First-principles data

LaHfNbN3 in P21/m, (100) surface, 5.6 Å film / r2SCAN / electron work function 2.6 eV
HfVSi2O7 in C2 / PBEsol+U / largest on-site spin moment 2.698 μ_B
CuGeF6 in P-1, V(F)× center (site 2 of 3), supercell of 32 atoms / r2SCAN / avg. 1NN radial relaxation around the defect (+ outward, − inward) 0.137 Å / maximum host-atom displacement 0.498 Å
Cu2O in Pn-3m, Sb substituting for Cu, 1 in 16 / LDA+U (remark: doubtful: the moment doesn't fit the electron count, so bands are partly filled on this k-mesh) / net spin magnetic moment per cell 1.855 μ_B / largest on-site spin moment 0.308 μ_B
germanium dioxide (GeO2), slab cut parallel to the (001) plane, thickness: approx. 10 Å / HSEsol / ionisation energy 8.9 eV
VPtS2Se2 in C2/m, nanosheet, 2 layers thick / r²SCAN+D3(BJ) / mean nearest-neighbour distance 2.395 Å / out-of-plane distance between the outermost atoms 8.441 Å / mean spacing of neighbouring layers 5.477 Å
In3Al3As5Sb in P3m1, V(Al)× center (next to 1 As and 3 Sb), 36-atom host supercell, chemical potentials taken from the elemental phases / PET-OMat-S (machine-learned potential) / defect formation enthalpy ΔH_f 2.3 eV
CaNi4Ga8 in C2/m, Al substituting for Ni, 1 in 8 / BEEF-vdW (remark: doubtful: it includes the strain energy of another functional's geometry) / substitution energy 0.8 eV
intermetallic VW in Fd-3m / PBEsol / mean density of states in a window of roughly ±0.4 eV centred on E_F 0.946 states/eV per atom
TiAlV2C4 (titanium aluminum vanadium carbide) in C2/m / PBEsol / Debye temperature from elastic constants 964.9 K
In2Ga3Al3N8 (indium gallium aluminum nitride) in R3m, C(N) center (site 1 of 8), 3.12% C substitution / TM (remark: doubtful) / net spin magnetic moment per cell 0.375 μ_B / largest on-site spin moment 0.091 μ_B
(010) RbAgH2Br4 surface in I222, 12.1 Å thick layer / HISS / computed direct gap E_g,dir 4.954 eV
(10-10) intermetallic Ca4Mg3 surface in R-3, 8.6 Å thick layer / r2SCAN / mean density of states in a window of roughly ±0.2 eV centred on E_F 0.897 states/eV per atom
Ru2PtAl3 in P4/mmm, (101) surface, 11.4 Å film / HSE06 / computed bandgap energy 0.0 eV
TaIrO4 (tantalum iridium oxide) in C2/m, (100)-oriented surface, 5.9 Å thick layer / MS0 (remark: doubtful: it includes the strain energy of another functional's geometry) / γ_surf 1.0 J m⁻²
Sr2ZnO3 (strontium zinc oxide) in Pnma, P(O) center (site 1 of 3), 1/24 substitution / r²SCAN+D4 / net spin magnetic moment per cell 1 μ_B / largest on-site spin moment 0.384 μ_B
YSc4AlN6 (yttrium scandium aluminum nitride) in P2/m, Pb(Y) center, 1/4 substitution / PBEsol / computed largest energy gap near the Fermi level 0.330 eV / computed energy separation between the highest filled and lowest empty states 0.000 eV
intermetallic NbAu2 in P6/mmm, Ag(Nb) center, 1/9 substitution / r2SCAN (remark: doubtful) / substitution energy 1.2 eV
Cd3Zn2Te5 (cadmium zinc telluride) in I-4m2, (100)-oriented surface, 8.9 Å thick layer / HSE06 / γ_surf 0.2 J m⁻²
Nb4B2SnS in P-6m2 / PET-MAD-S 1.6 (machine-learned potential) / lowest zone-center optical phonon frequency (negative if imaginary) 91.06 1/cm
Zr3Ta2C5 (zirconium tantalum carbide) in C2/m, (100)-oriented surface, 14.0 Å thick layer / HSEsol / mean density of states in a window of roughly ±0.2 eV centred on E_F 0.283 states/eV per atom
AlBN2 in P-4m2, V(N)× center (next to 2 Al and 2 B), supercell of 32 atoms / r2SCAN (remark: doubtful) / net spin magnetic moment per cell 0.499 μ_B / largest on-site spin moment 0.105 μ_B
WMoS3Se in Pmn21, nanosheet, 2 layers thick / HSE06+D3 / energy of cleavage 0.4 J m⁻²
Ti3MoAlCo in Amm2 / PBEsol / magnetic moment 0.0 μB/atom